Formula  Method  d(Hf_ads–N_surf), shortest [Å]  Shortest bond from adsorbate Hf to surface Hf [Å]  d(N_ads–Hf_surf), shortest [Å]  d(C_ads–Hf_surf), shortest [Å]  Largest Hf-N bond length inside the adsorbate [Å]  Largest C-N bond length inside the adsorbate [Å]
Hf(N(CH3)2)(NH3)Cp adsorbed on Hf/N-terminated HfN(100)  rev-vdW-DF2  2.23  3.08  2.28  2.54  2.41  1.47